First-principles data

formula; symmetry; case; theory; result
silver tellurate; C2/c; -; r²SCAN; "average atomic basin volume of silver from Bader analysis 18.6 Å³; average atomic basin volume of tellurium from Bader analysis 8.7 Å³; average atomic basin volume of oxygen from Bader analysis 12.4 Å³"
Cr5RhIr6; Immm; 193Ir Mössbauer spectrum; r²SCAN; average isomer shift relative to Ir metal 1.04 mm/s
potassium orthogermanate; P2_1/c; -; r²SCAN; theoretical minimum direct band gap 3.56 eV
MgGa9Al2; P6/mmm; -; r²SCAN; "reflectivity at 450 nm 92 %; reflectivity at 550 nm 93 %; reflectivity at 633 nm 93 %; reflectivity at 650 nm 93 %"
NaInGa2Cl8; P-3; -; r²SCAN; r2SCAN E_g w/o SOC 4.90 eV
Mg4Au5Al; P4/mmm; -; r²SCAN; "elastic constant C11 121 GPa; elastic constant C12 88.8 GPa; elastic constant C13 89.3 GPa; elastic constant C33 118 GPa; elastic constant C44 55.7 GPa; elastic constant C66 52.9 GPa"
LaRh2GeSb; P4/nmm; -; r²SCAN; V/N 20.2 Å³ per atom
SbP5; P2_1/m; 121Sb Mössbauer spectrum; r²SCAN; "Sb IS vs. InSb -5.46 mm/s; quadrupolar coupling constant at the Sb nucleus 5.05 mm/s; V_zz at the Sb nucleus -11.5 ×10²¹ V/m²; asymmetry parameter of the electric field gradient at Sb 0.89"